First-principles data

r2SCAN+rVV10 gives CuHg2BS4 (space group #121) a compression modulus of 82 GPa.

r2SCAN+rVV10 predicts that Sr2Y3Te6 (space group #12) has a compression modulus of 42 GPa.

r2SCAN+U gives BeGa2O4 (space group #62) a compression modulus of 220 GPa.

r2SCAN+rVV10 gives ZrNi2Be3 (space group #191) a compression modulus of 165 GPa.

r2SCAN gives Ti3TlN (space group #63) a compression modulus of 141 GPa.

r2SCAN+rVV10 predicts that CaTi3O7 (space group #62) has a compression modulus of 42 GPa.

r2SCAN predicts that FeCo4 (space group #87) has a compression modulus of 204 GPa.

r2SCAN predicts that Lu2W3O12 (space group Pbcn) has a compression modulus of 35 GPa.